Computed values

Q: What does r2SCAN give for Mg3Rh4Cu in Pmmm?
A: The B_0 is 143 GPa.

Q: What does r²SCAN+rVV10 give for Na(NH3)2NH2 in C2221?
A: The V_zz(Na) is 1.67 ×10²¹ V/m², the EFG asymmetry parameter η at the Na site is 0.50, the size of the Na NMR quadrupolar coupling C_Q is 4.21 MHz and the position of the highest-frequency peak in the sodium NQR spectrum is 2.19 MHz.

Task: estimate the r2SCAN result for the 119Sn Mössbauer effect in LiSnRuO4 in Imma.
Answer: Sn IS vs. CaSnO3 or SnO2 0.55 mm/s, electric quadrupole splitting at the tin nucleus 0.76 mm/s, V_zz(Sn) -8.30 ×10²¹ V/m² and EFG asymmetry parameter η at the Sn site 0.80

Task: estimate the r2SCAN result for Li2Ba2CeO5 in C2/m.
Answer: conduction-band effective mass 21.00 m0

Q: What does r2SCAN give for AgAuIn2O4 in P-6m2?
A: The interband ε_2 at 0.5 eV is 0.00, the interband ε_2 at 0.75 eV is 0.00, the interband ε_2 at 1 eV is 0.00, the interband ε_2 at 1.25 eV is 0.01, the interband ε_2 at 1.5 eV is 0.05 and the interband ε_2 at 2 eV is 0.08.

Q: What does r²SCAN+rVV10 give for K2AuTlO in P21/m?
A: The V_zz(Tl) is -58.0 ×10²¹ V/m², the EFG asymmetry parameter η at the Tl site is 0.15, the V_zz(O) is 5.01 ×10²¹ V/m², the EFG asymmetry parameter η at the O site is 0.10, the size of the O NMR quadrupolar coupling C_Q is 3.10 MHz and the position of the highest-frequency peak in the oxygen NQR spectrum is 0.929 MHz.

Q: What does r2SCAN give for KCeON in R3m?
A: The E_f is -1.93 eV per atom.

Q: What does r2SCAN give for AgAu5Al in P4/mmm?
A: The average Bader volume per Ag atom is 15.6 Å^3, the average Bader volume per Au atom is 20.8 Å^3 and the average Bader volume per Al atom is 5.3 Å^3.

Q: What does HSE06 give for CsLiBeH4 in P21/m?
A: The calculated minimum direct band gap is 5.49 eV and the calculated band gap with SOC is 5.24 eV.

Q: What does r²SCAN + spin-orbit coupling give for ordered Rb0.5K0.5Br in R-3m?
A: The spin splitting of the valence band is 0.00 meV, the spin-splitting parameter α of the valence band is 0.00 eV Å, the CB spin splitting is 0.00 meV and the spin-splitting coefficient α for conduction electrons is 0.00 eV Å.

Q: What does r²SCAN+rVV10 give for the 155Gd Mössbauer effect in GdO(IO3) in Pca21?
A: The Gd Mössbauer isomer shift with respect to a source in SmPd3 is 0.54 mm/s, the Gd quadrupole interaction eQV_zz is 7.36 mm/s, the V_zz(Gd) is 16.7 ×10²¹ V/m² and the EFG asymmetry parameter η at the Gd site is 0.30.

Task: estimate the r2SCAN result for Mg2Ir2In in P4/mbm.
Answer: E_f -0.33 eV per atom